BiSbTe2O7 (C2, no. 5) | DFT (PBEsol) | one-third of the trace of the high-frequency dielectric tensor: 5.574 | directionally averaged long-wavelength refractive index: 2.361
Cu2MgP2O8 (P1, no. 1), neutral point defect P_{Cu} (site 2 of 2), 26 atoms per supercell | PBEsol+DMFT | long-time d-shell moment in the paramagnet (maximum over sites): 0.890 μB | max. instantaneous d moment: 0.951 μB